r2SCAN+rVV10 run on HfS3SeZr in No. 156, under uniaxial strain of +2% in the [0001] direction finished: wavenumber of the lowest-lying optical phonon at the Brillouin zone centre (negative if imaginary) = 21.35 1/cm
r2SCAN run on MgZnO2 in R-3m finished: wavenumber of the lowest-lying optical phonon at the Brillouin zone centre (negative if imaginary) = 112.9 1/cm, average high-frequency dielectric constant = 3.760, directionally averaged long-wavelength refractive index = 1.939, optical anisotropy Δn (n_e − n_o) = -0.030
PBE run on SiTi in No. 225, -1% equibiaxial strain in (001) finished: wavenumber of the lowest-lying optical phonon at the Brillouin zone centre (negative if imaginary) = 388.7 1/cm
rigid-ion Morse (force field) run on titanium orthosilicate (TiSiO4) in No. 65, +1.5% equibiaxial strain in (001) finished: wavenumber of the lowest-lying optical phonon at the Brillouin zone centre (negative if imaginary) = 102.2 1/cm
PBEsol run on Al2As2InP in No. 119, 1 GPa finished: wavenumber of the lowest-lying optical phonon at the Brillouin zone centre (negative if imaginary) = 60.62 1/cm
PBEsol run on cubic CaTiO3 in Pm-3m finished: wavenumber of the lowest-lying optical phonon at the Brillouin zone centre (negative if imaginary) = -136.0 1/cm
r2SCAN run on AgBiO2 in No. 166 finished: wavenumber of the lowest-lying optical phonon at the Brillouin zone centre (negative if imaginary) = 13.19 1/cm, average high-frequency dielectric constant = 5.992, directionally averaged long-wavelength refractive index = 2.448, optical anisotropy Δn (n_e − n_o) = -0.266
LDA run on wurtzite indium nitride, [0001], [1-100] shear strain component = +3.6% finished: wavenumber of the lowest-lying optical phonon at the Brillouin zone centre (negative if imaginary) = 84.83 1/cm